Simulation summary

Task: estimate the GGA-PBEsol result for the (100) surface of α-KHF2 (I4/mcm) (11.2 Å film).
Answer: IP 8.3 eV

Task: estimate the GGA-PBE result for the (100) surface of VRuN (I-4m2) (8.1 Å film).
Answer: work function Φ 4.2 eV